Calculated properties

SCAN+rVV10 gives CoPdSi4 (R-3m) a cell volume per atom of 13.8 A^3/atom.